1. N interstitial at the asymmetric Σ75 (3 -4 0)/(2 -11 10) grain boundary in bcc Mo (52.2°), site ranked 1 of 147 from the most stable by a learned potential, 0.67 solute atoms per nm²: DFT (r2SCAN) (remark: not checked against measurements) segregation energy E_seg, referenced to the lowest-energy site in bulk Mo (negative means segregation is favorable) -2.12 eV